First-principles data

NH3 on Se's site in free-standing monolayer 2H-WSe2 was studied in HSE (remark: the same atoms are lower as another defect; a lower bound, as the guest's own compounds aren't counted; not checked against measurements), where its ΔHf of the neutral defect, W-rich, N referenced to N2 gas and H to H2 gas equals 1.07 eV and its ΔHf of the neutral defect, Se-rich, N referenced to N2 gas and H to H2 gas equals 2.04 eV.